α-lithium nitridovanadate, neutral lithium vacancy (Vac_Li) (next to 4 Li, 4 N and 2 V), 48-atom supercell, elemental reference states by HSE (remark: doubtful: it includes the strain energy of another functional's geometry) -> formation energy 2.92 eV
tetragonal AgCu3 in #123 by r²SCAN -> density of states within about 0.4 eV of the Fermi level 0.278 states/eV per atom
Ga5As3Sb2 in I-4m2 by r²SCAN -> formation energy -0.33 eV/atom
monoclinic ordered Zr0.5Ti0.5Te2 in #10 by HSE06+D3(BJ) -> density of states within about 0.4 eV of the Fermi level 0.256 states/eV per atom
monoclinic Zn3Al3AsP2S3 in #8 by GGA-PBEsol -> mean distance from As to its 4 nearest neighbours 2.409 Å, mean distance from P to its 4 nearest neighbours 2.336 Å
tetragonal Nb2W in #139, (001) surface, thickness t = 9.7 Å by r²SCAN -> density of states within about 0.2 eV of the Fermi level 1.197 states/eV per atom
211 MAX phase vanadium aluminum carbide, titanium incorporated on the vanadium sublattice (Ti_V), 1 of 16 replaced by HSE -> substitution energy -0.37 eV
tetragonal Cs2IrCl4IBr in #107 by SCAN+rVV10 -> density of states within about 0.4 eV of the Fermi level 0.583 states/eV per atom, spin polarisation near the Fermi level -40.58 %, largest spin moment on one atom 0.571 μB
monoclinic TiHf2TaSe8 in #12, tellurium incorporated on the selenium sublattice (Te_Se) (next to 1 Hf and 2 Ta), 1 of 24 replaced by vdW-DF-cx -> density of states within about 0.4 eV of the Fermi level 0.379 states/eV per atom
tetragonal TiRh5Zn2 in #139, (100) surface, thickness t = 9.8 Å by GGA-PBEsol -> surface energy 2.39 J/m2
monoclinic ordered Ba0.5Sr1.5HfSe4 in #6 by HSE -> calculated band gap 2.97 eV
orthorhombic K3Ag2F7 in #68, neutral fluorine vacancy (V_F) (site 2 of 3), 24 atoms per supercell by HISS -> density of states within about 0.4 eV of the Fermi level 0.210 states/eV per atom
orthorhombic ordered TiAuAl0.25In0.75 in #44 by GGA-PBEsol -> bulk modulus 132 GPa
monoclinic ordered Hf0.5Zr0.5SSe in #12, ultrathin sheet, 3-layer by r2SCAN+D3(BJ) -> mean electron effective mass 0.47 m_e
monoclinic Ca4SmB3O10 in #8 by mBEEF -> calculated widest gap near the Fermi level 2.606 eV, calculated gap between filled and empty levels 0.409 eV
tetragonal dicobalt boride (Co2B) in #140, indium incorporated on the cobalt sublattice (In_Co), 1 of 16 replaced by HSE (remark: doubtful: the cell isn't fully relaxed) -> density of states within about 0.4 eV of the Fermi level 0.212 states/eV per atom, spin polarisation near the Fermi level 0.27 %, net spin moment of the cell 24 μB, largest spin moment on one atom 2.042 μB